First-principles data

2H-tungsten(IV) selenide (#194), O on the Se site complexed with a missing Se atom (OSe–VSe), 2H, lattice fixed at experiment, q = -1, Cs (nearly C3v) | RPBE | ⟨d(O–W)⟩ over 3 W neighbors of the defect O 2.069 Å